Formula  Symmetry  Case  Functional  Maximum PF/τ at room temperature [×10¹⁰ W/(m K² s)]  Maximum PF/τ at 600 K [×10¹⁰ W/(m K² s)]  Maximum PF/τ at 900 K [×10¹⁰ W/(m K² s)]
magnesium zirconium oxide (Mg6ZrO8)  #225  mobile electrons  HSE06 + spin-orbit coupling  5.4  13  19
Ag3PS4  #218  mobile electrons  r2SCAN + spin-orbit coupling  2.0  5.4  18